IrAgCu3 in Cm (+1.2% biaxial strain in the (001) plane) was studied in SOGGA11, where its DOS near E_F (about ±0.2 eV) equals 0.589 states/eV per atom, its elastic strain energy equals 3.409 meV per atom and its average in-plane stress (tensile positive) equals 3.715 GPa.